Simulation summary

When monoclinic nickel germanide in C2/m is calculated with SCAN+rVV10, the electronic density of states near the Fermi level (within about 0.2 eV) is 0.360 states/eV per atom, the Fermi-surface average of v_F is 6.106 10⁵ m/s and the relative energy vs. the P213 polymorph is -27.57 meV per atom.
We ran PBEsol on monoclinic La3B2C2N2 in C2/m (-0.5% biaxial strain parallel to (100)) and found that its electronic density of states near the Fermi level (within about 0.2 eV) is 0.221 states/eV per atom, its energy relative to the unstrained structure is 0.461 meV per atom and its mean biaxial stress (tension positive) is -0.900 GPa.
When orthorhombic CoPt3 in Pmmn is calculated with OFR2, the electronic density of states near the Fermi level (within about 0.2 eV) is 1.273 states/eV per atom, the spin polarization near the Fermi level is -40.41 % and the maximum site-projected spin moment is 2.067 Bohr magnetons. Experiment gives CoPt3 (Cu3Au type, Pm-3m) an ordered moment of 1.64 μB (for Co, atomically ordered).
When infinite-layer GdNiO2 (at p = 8 GPa) is calculated with TASK, the electronic density of states near the Fermi level (within about 0.2 eV) is 0.138 states/eV per atom, the spin polarization near the Fermi level is 34.41 % and the maximum site-projected spin moment is 6.760 Bohr magnetons.
When cubic perovskite SrTaO3 in Pm-3m is calculated with HSE06, the electronic density of states near the Fermi level (within about 0.2 eV) is 0.186 states/eV per atom.
When cubic HfFePb2O6 in Fm-3m is calculated with LDA, the electronic density of states near the Fermi level (within about 0.2 eV) is 0.407 states/eV per atom, the spin polarization near the Fermi level is -96.88 % and the maximum site-projected spin moment is 1.629 Bohr magnetons.
When tetragonal Ti4P5 in I4/m is calculated with r2SCAN, the electronic density of states near the Fermi level (within about 0.2 eV) is 0.346 states/eV per atom.
We ran LDA on orthorhombic Mn3In2Si in Cmmm and found that its electronic density of states near the Fermi level (within about 0.2 eV) is 0.805 states/eV per atom and its spin polarization near the Fermi level is -45.64 %.